compound, case, method, remark, apparent activation energy relative to the gas-phase reactant [eV]
formation of Al(CH3)2* and CH3* from Al(CH3)3* on molybdenum (321) precovered with N(CH3)2 at an areal density of 3.6 × 10¹⁴ cm⁻², lateral cell area: 1.11 nm², r2SCAN+rVV10//rev-vdW-DF2, "the same calculation in rev-vdW-DF2 missed its lab check on clean surfaces' barriers; the layer rearranges into a higher form than its reference, and a lower one may exist", -0.99
the reaction CH3OH* → CH3O* + H* on Ru(10-15) precovered with 1.2 chd per nm², "1.69 nm² cell, chd: 1,3-cyclohexadiene", rev-vdW-DF2, this method missed its lab check on clean surfaces' barriers; any barrier to entering the layer is left out, -0.26